Computed values

ordered AlSb0.5P0.5 (space group I-42d), hydrogen at an interstitial site by the study of a defect (r2SCAN, against HSE06's band edges) → defect's formation energy in mid-gap, under the growth that favours it 1.72 eV
SrCu2Sb2 (space group P4/nmm), (112) surface by r2SCAN+rVV10 → work function 4.10 eV
Sc4HfN5 (space group I4/mmm) by r²SCAN → shear modulus 178 GPa, Young's modulus 423 GPa
BaCd15O16 (space group Im-3m) by HSE → volume 13.5 Å³ per atom
BiMgS2Br (space group C2/m) by evGW0 from r2SCAN → least direct gap by evGW0 3.70 eV
Sc3P2S (space group Immm) by GGA-PBEsol → net magnetic moment 0.00 μB per atom
CuSbS3 (space group P21/c) by r²SCAN → electronic permittivity by r2SCAN 10.04
Cu24CoSn4W3S32 (space group I-42m) by r²SCAN → formation energy -0.43 eV per atom
Cu2CdSiS4 (space group Pc) by r2SCAN+rVV10 → net magnetic moment 0.00 μB per atom
Ba2Ti6O13 (space group C2/m), neutral vacant oxygen site, O-rich by r²SCAN → formation energy 5.81 eV
Cs5AsS4Cl2 (space group Amm2), (011) face by r²SCAN → surface energy 0.15 J/m²
Rb2CaF4 (space group I4/mmm) by r²SCAN → shear modulus 19 GPa, Young's modulus 50 GPa